PET-OMat-S (machine-learned potential) gives LaCoPt (Imma) a Debye characteristic temperature from elastic data of 204.4 K.